amorphous SiO2 with 4.1 OH per nm², reaction OH* + MeSO3H → O3SMe* + H2O (MeSO3H = methanesulfonic acid), 1.45 nm² cell, gas at 10 Pa by transition-state theory on ωB97M-V//r2SCAN+rVV10 (remark: r2SCAN+rVV10 missed its lab check on sticking probabilities; one patch of a glass that a learned potential made; the slab has a lower form) => Arrhenius activation energy of the reaction from the adsorbed state (250 °C) 0.65 eV, log10 of the rate constant of the reaction from the adsorbed state in s⁻¹ (250 °C) 4.7, log10 of the reverse rate constant in s⁻¹ (250 °C) 7.8, log10 of the reaction probability per collision (250 °C) -2.2
clean (0001) surface of ruthenium, reaction Ru(dmpd)2 → C14H21Ru* + H* (by C-H scission; Ru(dmpd)2 = bis(2,4-dimethylpentadienyl)ruthenium) at a full inhibitor layer of acetic acid (bound by AcOH → C2H3O2* + ½ H2; 7.6 per nm²), 1.57 nm² cell, gas at 10 Pa by transition-state theory on rev-vdW-DF2//r2SCAN+rVV10 (remark: not checked against measurements; from a constrained structure, not a true saddle; the inhibitors move aside, over an unknown barrier; with estimated vibrations) => Arrhenius activation energy of the reaction from the adsorbed state (250 °C) 4.39 eV, log10 of the rate constant of the reaction from the adsorbed state in s⁻¹ (250 °C) -29.9, log10 of the reaction probability per collision (250 °C) -45.7
amorphous WO3 with an OH density of 4.1 nm⁻², as a model of native W oxide, reaction [C4H9S]* + MoO2Cl2 → Cl* + [C4H9S]MoO2Cl at a full inhibitor layer of butanethiol (bound by BuSH + OH* → C4H9S* + H2O; 4.1 per nm²), less one molecule per cell,, 1.46 nm² cell, gas at 10 Pa by transition-state theory on optB88-vdW//r2SCAN+rVV10 (remark: not checked against measurements; from a constrained structure, not a true saddle; one patch of a glass that a learned potential made; with estimated vibrations) => Arrhenius activation energy of the reaction from the adsorbed state (400 °C) 1.28 eV, log10 of the rate constant of the reaction from the adsorbed state in s⁻¹ (400 °C) 3.7, log10 of the reaction probability per collision (400 °C) -7.1
amorphous Al2O3 with 7.2 OH/nm², reaction O-H* + AlMe3 → O-AlMe2* + CH4 (AlMe3 = trimethylaluminium) at a full inhibitor layer of (dimethylamino)trimethylsilane (bound by SiMe3(NMe2) + H* → SiC3H9* + C2H7N; 2.7 per nm²), less one molecule per cell,, 1.11 nm² cell, gas at 10 Pa by transition-state theory on HSE06-D3(BJ)//r2SCAN+rVV10 (remark: not checked against measurements; one patch of a glass that a learned potential made; the slab has a lower form; with estimated vibrations) => Arrhenius activation energy of the reaction from the adsorbed state (250 °C) 0.27 eV, log10 of the rate constant of the reaction from the adsorbed state in s⁻¹ (250 °C) 10.5, log10 of the reverse rate constant in s⁻¹ (250 °C) -7.8, Arrhenius activation energy of desorption of the gaseous product (250 °C) 0.17 eV, log10 of the rate constant of desorption of the gaseous product in s⁻¹ (250 °C) 11.5, log10 of the reaction probability per collision (250 °C) 0.0